Computed values

[r²SCAN+rVV10] polar orthorhombic (Pca21) HfO2 with In on 18.8% of the cation sites and compensating vacancies on 4.69% of the O sites, no applied stress, one SQS realization with cell contents Hf26In6O61: effective coordination number of In = 6.0, mean bond length of In = 2.183 Å, effective coordination number of Hf = 6.5, mean bond length of Hf = 2.124 Å, effective coordination number of O = 3.4, mean bond length of O = 2.133 Å